Simulation summary

| formula | space group | system | functional | remark | result |
|---|---|---|---|---|---|
| perovskite phase of BaZrO3 | - | (110) film at -2% biaxial strain, space group Imma, pseudocubic axes a ≤ b, single domain at 0 K and fixed strain | r2SCAN+rVV10 with PBEsol's Born charges and ε∞ | not checked against measurements | smallest principal static dielectric constant εs,min 32.6; median eigenvalue of the static permittivity tensor εs 42.0; static dielectric constant εs (largest principal component) 43.3 |
| gas-phase ion-pair formation e⁻ + GeH2Et2 → GeH2Et⁻ + C2H5⁺ + e⁻ | - | - | B2GP-PLYP-D3(BJ)//ωB97X-D3(BJ) | not checked against measurements | 0 K thermochemical threshold energy 9.87 eV |
| NiAl | Pm-3m | O diffusing interstitially, exposed to H2O and H2 at 1 bar each, extrapolated from infinite dilution, ignoring compound formation | r2SCAN+rVV10 + harmonic transition-state theory on rescaled r2SCAN geometries and vibrations | not checked against measurements; rough, as the barrier is comparable to kT | common logarithm of the permeability coefficient in atoms per metre per second at 100 °C -3.0; common logarithm of the permeability coefficient in atoms per metre per second at 400 °C 7.3; common logarithm of the permeability coefficient in atoms per metre per second at 800 °C 12.3 |
| gas-phase reaction P(NEtMe)3 → PH(NEtMe)2 + MeN=CHMe | - | - | r2SCAN-D4//PBE0-D3(BJ) | not checked against measurements | molar enthalpy of reaction, Δ_rH_m, at 298 K 90.7 kJ/mol |
| isolated slab of 6 cation layers cleaved from bulk rutile TiO2 (P42/mnm) along the (101) plane | - | double-sided adsorption, 2 HCl per side per (2×1) cell of 50 Å² | r2SCAN+rVV10 | not checked against measurements | bond length averaged over surface chlorine atoms attached to 1 cation 2.30 angstrom; mean q_Bader of surface Cl bound to 1 cation -0.60 e; average bond length of 2-fold coordinated surface O 1.80 angstrom; Bader partial charge averaged over surface oxygen atoms bridging 2 cations -1.03 e; average bond length of 3-fold coordinated surface O 1.98 angstrom; Bader partial charge averaged over surface oxygen atoms bridging 3 cations -1.19 e |
| a-MoO3 surface (4.1 OH nm⁻²) representing the native oxide of molybdenum | - | tricarbonyl(cycloheptatriene)molybdenum adsorbed, lateral cell area: 1.46 nm² | transition-state theory on r2SCAN+rVV10 | not checked against measurements; an electron probably moves on adsorption; one patch of a glass that a learned potential made | Arrhenius E_des for intact molecular desorption at 250 °C 1.05 eV; log10 of the pre-exponential for desorption of the adsorbed molecule without reaction, in s⁻¹, at 250 °C 18.2; log10 of the molecular desorption rate constant in s⁻¹ at 150 °C 5.7; log10 of the molecular desorption rate constant in s⁻¹ at 250 °C 8.1; log10 of the molecular desorption rate constant in s⁻¹ at 350 °C 9.7; log10 of the molecular desorption rate constant in s⁻¹ at 450 °C 10.9 |
| a-SiO2 (4.1 OH/nm²) | - | band of the Si-O stretch of OH bonded to Si (mixed with the bend of OH bonded to Si; motion of the slab's own bonds; the higher in wavenumber of 2 such; one mode per cell) at the reacting site after the step O-H* + SiH3(NiPr2) → O-SiH3* + HNiPr2, lateral cell size 1.5 nm² | r2SCAN+rVV10 | such values missed their lab check in r2SCAN+rVV10; one small patch, and a learned potential made the glass; the product may have lower forms | harmonic frequency 1054 cm⁻¹; harmonic frequency with H replaced by D 1023 cm⁻¹ |
| InGaZnO4 in the amorphous phase | - | Zn atom (bonded to 4 O; 3.73 Å from the defect) at interstitial H (charge -1; as a hydroxyl; nearest metals Zn at 2.4 Å, Ga at 2.6 Å, In at 2.6 Å, In at 2.9 Å and Zn at 3.2 Å) | r2SCAN | such values missed their lab check; a learned potential made the glass; it may ionize in a larger cell; metals trap two of the electrons, and in HSE06 such forms are almost never as stable as charge +1; includes a lasting rearrangement of the glass | nuclear quadrupole coupling constant C_Q of ⁶⁷Zn -16.6 MHz; asymmetry parameter of the nuclear quadrupole interaction 0.58 |
| β-Si3N4 | - | Si on the N site next to a N monovacancy, N sites: CN = 3 to Si, d_avg = 1.73 Å, and CN = 3 to Si, d_avg = 1.74 Å, M = 1 μB (q = +3), 0 μB (q = +2) | HSE06 | the pair isn't bound at some charges | transition level ε(+3/+2) measured from the VBM 0.10 eV; transition level ε(+3/+2) measured down from the CBM 5.67 eV |
| gas-phase dissociative ionization e⁻ + ZnEt → Zn + C2H5⁺ + 2 e⁻ | - | - | B2GP-PLYP-D3(BJ)//ωB97X-D3(BJ) | not checked against measurements | 0 K thermochemical threshold energy 8.51 eV |
| amorphous In2O3 | - | In atom (bonded to 5 O; to 6 O without the defect; 2.01 Å from the defect) at an O vacancy (charge 0; the missing O was bonded to 3 In; nearest metals In at 1.5 Å, In at 2.0 Å, In at 2.3 Å, In at 3.4 Å and In at 3.6 Å) | r2SCAN | not checked against measurements; a learned potential made the glass; it may ionize in a larger cell; with the core hole its sign may differ | initial-state ΔBE(In 1s) vs. the In mean in the defect-free film 0.19 eV; In 1s binding energy shift without final-state effects, relative to the same atom in the absence of the defect 0.60 eV |
| gaseous GaCl3(NMe3) | - | name: trichloro(trimethylamine)gallium | binary-encounter-Bethe (BEB) theory on Hartree-Fock orbitals with an ωB97M-V threshold | not checked against measurements | Maxwellian EII rate coefficient at kT_e = 2 eV 3e-16 m³/s; Maxwellian EII rate coefficient at kT_e = 3 eV 3e-15 m³/s; Maxwellian EII rate coefficient at kT_e = 5 eV 2.3e-14 m³/s; Maxwellian EII rate coefficient at kT_e = 10 eV 1.4e-13 m³/s |
| beta-Ga2O3 | C2/m | interstitial C, charge 0, on the O site with 3 Ga at 1.84 to 1.94 Å, atom: C with 1 O at 1.26 Å and 2 Ga at 1.94 to 1.97 Å, part of the defect | HSE06 ΔSCF on r2SCAN geometries | such values missed their lab check | C 1s core-level shift with respect to the carbon interstitial in the +4 charge state -7.09 eV |
| gaseous Ti(NMe2)2(OH)2 | - | name: bis(dimethylamido)dihydroxotitanium | PBE0-D3(BJ)//ωB97X-D3(BJ) | not checked against measurements | ionisation energy (vertical) 7.72 eV; adiabatic ionization energy (AIE) 6.81 eV; adiabatic electron affinity 0.30 eV; anion vertical detachment energy 0.87 eV |
| bcc Mo(111) with one adsorbed C atom per cell | - | 155 Å² surface cell | r2SCAN | not checked against measurements | share of surface-reflected electrons that conserve k∥ 0.75; probability of electron reflection into another band 0.46 |
| Bi2Nb3S6 | P6_3/mcm | geometry optimized at the r²SCAN level | r2SCAN + SOC + Boltzmann transport with a constant mean free path | the same calculation in r2SCAN missed its lab check | nH(295 K) from the magnitude of the mean Hall coefficient 0.466 ×10²² cm⁻³; μH(295 K) per nm of mean free path 3.38 cm²/(V s) |
| freestanding (011)-oriented HfO2 thin film 6 cation layers thick, cut from the ferroelectric orthorhombic Pca2_1 phase | - | bulk polarization along c, pristine surfaces | one-shot HSE06 on r2SCAN+rVV10 orbitals and geometries | not checked against measurements; it may have no barrier to the lower form; only metastable; the k-mesh can miss a band edge | ionization energy (IE) of the surface toward which the polarization points 5.76 eV; ionisation potential at the negatively polarised face 7.07 eV; electron affinity E_vac − EC on the side with positive bound polarization charge 1.42 eV; electron affinity of the negative polar surface 2.73 eV; calculated bandgap (counting any surface states) 4.34 eV |
| Li2AgIn | F-43m | (111) surface orientation, in-plane transport direction orthogonal to [10-1], no grain boundaries, purely diffuse surface scattering | r2SCAN + a Boltzmann size-effect model | not checked against measurements; its bulk resistivity comes from a calculation that missed its lab check | 295 K resistivity of a square nanowire, 5 nm × 5 nm cross-section 26.3 micro-ohm cm; 295 K resistivity of a square nanowire, 10 nm × 10 nm cross-section 17.0 micro-ohm cm; 295 K resistivity of a square nanowire, 20 nm × 20 nm cross-section 12.3 micro-ohm cm |
| yttrium-doped zinc blende GaN, 8.33 at.% on the cation sublattice | - | cell and ions relaxed to zero stress, single Ga44Y4N48 SQS cell | HSE06 on r2SCAN+rVV10 geometries | this method missed its lab check | calculated bandgap (counting any defect levels) 3.08 eV |
| gas-phase SiH4 oxidative addition at (acac)Ir(COD) forming (acac)IrH(SiH3)(COD) | - | acac: acetylacetonate, cod: 1,5-cyclooctadiene | r2SCAN-D4//ωB97X-D3(BJ) | the same calculation in ωB97M-V missed its lab check on activation energies | ΔH‡ (298 K, singlet path, vs. separated reactants) 21.8 kJ/mol |
| Li2PdAl | F-43m | - | PBEsol | not checked against measurements | spin-summed Fermi surface area 37.4 Å⁻²; ⟨vF⟩ 9.27 ×10⁵ m/s; N(EF) 0.366 states/(eV atom) |
| reaction Ru(C6H6)(chd)* → Ru(chd)* + C6H6* on Ru(0001) precovered with 5.0 O per nm² | - | 1.59 nm² cell, chd: 1,3-cyclohexadiene | optB88-vdW//rev-vdW-DF2 | the same calculation in rev-vdW-DF2 missed its lab check on clean surfaces' barriers; the clean surface's value is doubtful; DFT didn't follow the whole path; the saddle is mainly another motion than the bond's breaking | transition-state energy relative to that on the clean surface, both referenced to the gas phase 0.21 eV |
| solid Rh(C8H8)(C5H5) (C8H8 has SMILES C1=CC=CC=CC=C1) | - | molecular solid in P21/c, primitive cell of 4 formula units, assumed to pack like the corresponding cobalt compound | r2SCAN+rVV10//rev-vdW-DF2 | the same calculation in rev-vdW-DF2 missed its lab check on differences between like compounds | vibrationless sublimation energy Δ_subE at 0 K 103.9 kJ/mol; enthalpy of sublimation at 298 K, estimated as the static sublimation energy minus 2RT 98.9 kJ/mol |
| isolated Mg atom on a suspended pristine 1T-HfS2 monolayer | - | adsorption minimum, periodically repeated 48-atom sheet | r2SCAN+rVV10 | the spin state depends on the k-mesh | energy of the highest occupied state referenced to the atom-side vacuum level -4.47 eV; lowest unoccupied eigenvalue aligned to the electrostatic vacuum potential on the atom's side -4.40 eV |